r2SCAN shifted to the HSE06 gap run on aeschynite-type CaO6Ta2 finished: photon energy at which the direct absorption coefficient reaches 1 μm⁻¹ = 5.30 eV, computed energy difference ΔE (absorption onset minus band gap) = 0.15 eV, photon energy at which the direct absorption coefficient reaches 10 μm⁻¹ = 5.49 eV, α at 589 nm (direct transitions only) = 0.00 per μm, ideal solar cell efficiency for a 0.5 μm thick absorber with direct absorption only = 0.0 %
r2SCAN+U+rVV10 shifted to the HSE06 gap run on Cl6SnV2 in C2/m finished: photon energy at which the direct absorption coefficient reaches 1 μm⁻¹ = 3.11 eV, computed energy difference ΔE (absorption onset minus band gap) = 0.17 eV, photon energy at which the direct absorption coefficient reaches 10 μm⁻¹ = 4.36 eV, α at 589 nm (direct transitions only) = 0.00 per μm, ideal solar cell efficiency for a 0.5 μm thick absorber with direct absorption only = 3.0 %
r2SCAN shifted to the HSE06 gap run on CaYP7O20 in C2/c finished: photon energy at which the direct absorption coefficient reaches 1 μm⁻¹ = 8.24 eV, computed energy difference ΔE (absorption onset minus band gap) = 0.83 eV, photon energy at which the direct absorption coefficient reaches 10 μm⁻¹ = 8.71 eV, α at 589 nm (direct transitions only) = 0.00 per μm, ideal solar cell efficiency for a 0.5 μm thick absorber with direct absorption only = 0.0 %
r2SCAN+U shifted to the HSE06 gap run on K2NaMnO4 in Fddd finished: photon energy at which the direct absorption coefficient reaches 1 μm⁻¹ = 3.87 eV, computed energy difference ΔE (absorption onset minus band gap) = 0.02 eV, photon energy at which the direct absorption coefficient reaches 10 μm⁻¹ = 3.91 eV, α at 589 nm (direct transitions only) = 0.00 per μm, ideal solar cell efficiency for a 0.5 μm thick absorber with direct absorption only = 0.1 %
r2SCAN+rVV10 shifted to the HSE06 gap run on C5H4CuO4 in P41212 finished: photon energy at which the direct absorption coefficient reaches 1 μm⁻¹ = 4.12 eV, computed energy difference ΔE (absorption onset minus band gap) = 0.00 eV, photon energy at which the direct absorption coefficient reaches 10 μm⁻¹ = 4.33 eV, α at 589 nm (direct transitions only) = 0.00 per μm, ideal solar cell efficiency for a 0.5 μm thick absorber with direct absorption only = 0.0 %
r2SCAN+rVV10 shifted to the HSE06 gap run on At4Cs2Eu in I4/mmm finished: photon energy at which the direct absorption coefficient reaches 1 μm⁻¹ = 3.25 eV, computed energy difference ΔE (absorption onset minus band gap) = 0.25 eV, photon energy at which the direct absorption coefficient reaches 10 μm⁻¹ = 3.92 eV, α at 589 nm (direct transitions only) = 0.00 per μm, ideal solar cell efficiency for a 0.5 μm thick absorber with direct absorption only = 2.6 %
r2SCAN+rVV10 shifted to the HSE06 gap run on YSbBr6 in C2 finished: photon energy at which the direct absorption coefficient reaches 1 μm⁻¹ = 3.84 eV, computed energy difference ΔE (absorption onset minus band gap) = 0.09 eV, photon energy at which the direct absorption coefficient reaches 10 μm⁻¹ = 3.94 eV, α at 589 nm (direct transitions only) = 0.00 per μm, ideal solar cell efficiency for a 0.5 μm thick absorber with direct absorption only = 0.2 %
r2SCAN+rVV10 shifted to the HSE06 gap run on B2O16PtS4 in P-1 finished: photon energy at which the direct absorption coefficient reaches 1 μm⁻¹ = 6.34 eV, computed energy difference ΔE (absorption onset minus band gap) = 1.86 eV, photon energy at which the direct absorption coefficient reaches 10 μm⁻¹ = 6.63 eV, α at 589 nm (direct transitions only) = 0.00 per μm, ideal solar cell efficiency for a 0.5 μm thick absorber with direct absorption only = 0.0 %
r2SCAN+rVV10 shifted to the HSE06 gap run on K3Sm2AcSe6 in C2/m (remark: 4f levels left out) finished: photon energy at which the direct absorption coefficient reaches 1 μm⁻¹ = 3.33 eV, computed energy difference ΔE (absorption onset minus band gap) = 0.46 eV, photon energy at which the direct absorption coefficient reaches 10 μm⁻¹ = 3.51 eV, α at 589 nm (direct transitions only) = 0.00 per μm, ideal solar cell efficiency for a 0.5 μm thick absorber with direct absorption only = 1.8 %
r2SCAN+rVV10 shifted to the HSE06 gap run on KPbAsF6 in P3 finished: photon energy at which the direct absorption coefficient reaches 1 μm⁻¹ = 6.68 eV, computed energy difference ΔE (absorption onset minus band gap) = 0.73 eV, photon energy at which the direct absorption coefficient reaches 10 μm⁻¹ = 6.70 eV, α at 589 nm (direct transitions only) = 0.00 per μm, ideal solar cell efficiency for a 0.5 μm thick absorber with direct absorption only = 0.0 %
r2SCAN+rVV10 shifted to the HSE06 gap run on C3H7N2O4PS in P21/c finished: photon energy at which the direct absorption coefficient reaches 1 μm⁻¹ = 4.76 eV, computed energy difference ΔE (absorption onset minus band gap) = 0.00 eV, photon energy at which the direct absorption coefficient reaches 10 μm⁻¹ = 4.81 eV, α at 589 nm (direct transitions only) = 0.00 per μm, ideal solar cell efficiency for a 0.5 μm thick absorber with direct absorption only = 0.0 %
r2SCAN shifted to the HSE06 gap run on CaBeSi2O6 in C2/c finished: photon energy at which the direct absorption coefficient reaches 1 μm⁻¹ = 7.47 eV, computed energy difference ΔE (absorption onset minus band gap) = 0.64 eV, photon energy at which the direct absorption coefficient reaches 10 μm⁻¹ = 8.67 eV, α at 589 nm (direct transitions only) = 0.00 per μm, ideal solar cell efficiency for a 0.5 μm thick absorber with direct absorption only = 0.0 %